DFT results

encounter complex in the gas-phase protolytic reaction of Ta(CH₃)₃Cl₂ with CH₃CH₂OH yielding Ta(CH₃CH₂O)(CH₃)₂Cl₂ and CH₄, singlet state by ωB97X-D3(BJ) => Ta–C distance (bond broken in the reaction) 2.18 Å, Mayer bond index of the Ta-C bond that the reaction cleaves 1.03, H–O distance (bond broken in the reaction) 0.97 Å, Mayer bond index of the H-O bond that the reaction cleaves 0.94, r_Ta–O (bond formed during the reaction) 2.46 Å, bond order (Mayer) of the Ta–O bond formed on going from reactants to products 0.24